Within RPBE//r²SCAN+rVV10, the reaction H(g) → H(surface) on initially bare amorphous InGaZnO4, after adsorbing 5.2 H per nm² (1.16 nm² cell) (remark: not checked against measurements; a rebuilt layer, which a real surface needn't reach; one patch of a glass that a learned potential made) is found to have a mean reaction energy (from zero up to this coverage) of -2.70 eV.